Simulation summary

Formula	Symmetry	Theory	Result
(1 0 0)-oriented In₅Ge surface	#65	r2SCAN meta-GGA	specific surface energy 0.41 J m⁻²
Mg₂HgS₃	#36	DD-r²SCANH with spin-orbit coupling	calculated band gap 3.66 eV